Compound; Symmetry; System; Method; Specific surface energy [J/m²]; experimental value
Ba2Cu2O3; C2/m; (001) surface; r2SCAN; 0.57; -
monoclinic Cu3PSe3S (010) surface; Cm; -; r2SCAN; 0.45; -
4H hexagonal Ag (20-23) surface; -; -; r2SCAN; 0.99; Ag (Fm-3m): mean surface energy = 1.14 J/m²
Al2HfO5; Cmcm; (110) surface; r2SCAN; 1.30; -
EuGe2-type CaSi2 (01-11) surface; -; -; r2SCAN; 0.69; -
Sr14Nb6O29; P1; (1-10) surface; r²SCAN+rVV10; 1.13; -
fcc Ga (111) surface; -; -; PBEsol; 0.54; Ga (Cmce): mean surface energy = 0.77 J/m² (293 K)
rhombohedral ScInS3 (11-20) surface; R3m; -; r²SCAN+rVV10; 0.84; -
γ-B (011) surface; -; -; r2SCAN; 2.59; -
triclinic CdSnGeSbP (1-11) surface; P1; -; r2SCAN; 0.47; -
tetragonal PrAg2Si2 (101) surface; I4/mmm; -; r2SCAN; 1.32; -
Nb4ZnSi; P4/mcc; (102) surface; r2SCAN; 2.52; -
monoclinic AlV3O9 (001) surface; C2/c; -; r²SCAN+rVV10; 0.71; -
tetragonal MgZnGe2As4 (121) surface; I-4; -; r²SCAN+rVV10; 0.87; -
orthorhombic Gd2ICl5 (104) surface; Amm2; -; r2SCAN; 0.07; -
beta′-AgZn (110) surface; -; -; r2SCAN; 0.99; -